First-principles data

1. gas-phase reaction e + RhHCl2 → RhCl2 + H⁺ + 2e: CCSD(T)//ωB97X-D3(BJ) (remark: not checked against measurements; a ground state's spin is unsure) thermochemical threshold at 0 K 15.98 eV
2. the gas-phase dissociative ionization e⁻ + SiMe(NMe2)2 → Si(NMe2)2⁺ + CH3 + 2 e⁻: PBE0-D3(BJ)//ωB97X-D3(BJ) (remark: not checked against measurements) thermochemical threshold at 0 K 9.20 eV
3. gas-phase reaction e + RuF3Cl → RuF3 + Cl⁺ + 2e: ωB97M-V//ωB97X-D3(BJ) (remark: not checked against measurements; a ground state's spin is unsure) thermochemical threshold at 0 K 15.19 eV
4. ion-pair production in the gas phase (e + Mo(C4H6)(CO)3 → CO⁺ + Mo(C4H6)(CO)2⁻ + e), ligand: butadiene: PBE0-D3(BJ)//ωB97X-D3(BJ) (remark: not checked against measurements) thermochemical threshold at 0 K 14.54 eV